Calculated properties

r2SCAN+rVV10 predicts that an antiparallel bilayer of SnS2 on H-MoTe2 with its upper layer shifted 5/6 of the cell's long diagonal from AbA AcB stacking (sites lettered from the bottom, anions in capitals, strained to a common lattice, AbA BaC is at 1/3) (remark: not checked against measurements) has a relative energy with respect to AbA BaC stacking of 56.71 meV per unit cell, an interlayer distance between facing atomic planes of 3.706 angstrom and a change in electrostatic potential from the bottom vacuum to the top vacuum of -35.0 mV. r2SCAN+rVV10 predicts that a bilayer of PtSSe (S-Pt-Se from the bottom) on H-MoTe2 with its upper layer shifted 5/12 of the cell's long diagonal from AbA AcB stacking (sites lettered from the bottom, anions in capitals, strained to a common lattice, AbA BaC is at 1/3) (remark: not checked against measurements) has a relative energy with respect to AbA BaC stacking of 11.77 meV per unit cell, an interlayer distance between facing atomic planes of 3.285 angstrom and a change in electrostatic potential from the bottom vacuum to the top vacuum of 428.7 mV. HSE06-D3(BJ) on r2SCAN+rVV10 geometries predicts that an antiparallel bilayer of CdI2-type ZnCl2 on H-MoTe2 in AbA CbA stacking (bottom-up stacking notation, uppercase anions, strained into a commensurate 1×1 cell) (remark: not checked against measurements; sensitive to the layer spacing, which this method didn't relax) has a relative energy with respect to AbA BaC stacking of 8.22 meV per unit cell. r2SCAN+rVV10 predicts that an antiparallel bilayer of HfS2 on H-MoTe2 with its upper layer shifted 5/12 of the cell's long diagonal from AbA AcB stacking (sites lettered from the bottom, anions in capitals, strained to a common lattice, AbA BaC is at 1/3) (remark: not checked against measurements; rough, as the gap is nearly or fully closed) has a relative energy with respect to AbA BaC stacking of 6.15 meV per unit cell, an interlayer distance between facing atomic planes of 3.394 angstrom and a change in electrostatic potential from the bottom vacuum to the top vacuum of -115.8 mV. rev-vdW-DF2 predicts that an antiparallel bilayer of ZrS2 on H-MoTe2 midway between AbA BaC and AbA CbA stacking (bottom-up stacking notation, uppercase anions, strained into a commensurate 1×1 cell) (remark: not checked against measurements; rough, as the gap is nearly or fully closed; sensitive to the choice of valence shells) has a relative energy with respect to AbA BaC stacking of 6.20 meV per unit cell and an interlayer distance between facing atomic planes of 3.254 angstrom.